First-principles data

(11-20) CoNiGe2Si2 surface (space group R-3m), 5.8 Å thin film
functional: PBEsol
mean nearest-neighbour (NN) spacing: 2.317 Å
film thickness measured between the outermost atomic centers: 4.164 Å
separation of the closest pair of atoms: 2.263 Å

(001) orthorhombic dinickel silicide surface, 10.5 Å thin film
functional: PBEsol
mean nearest-neighbour (NN) spacing: 2.288 Å
film thickness measured between the outermost atomic centers: 9.376 Å
separation of the closest pair of atoms: 2.181 Å

(11-20) ordered AgCl0.5Br0.5 surface (space group R-3m), 4.1 Å thin film
functional: PBE
mean nearest-neighbour (NN) spacing: 2.406 Å
film thickness measured between the outermost atomic centers: 3.730 Å
separation of the closest pair of atoms: 2.376 Å

(001) Ru2Rh surface (space group C2/c), 8.5 Å thin film
functional: LDA
mean nearest-neighbour (NN) spacing: 2.553 Å
film thickness measured between the outermost atomic centers: 6.296 Å
separation of the closest pair of atoms: 2.542 Å